compound; symmetry; functional; heat of formation [eV atom⁻¹]
RuRhPtAl3; Amm2; DFT-PBEsol; -0.97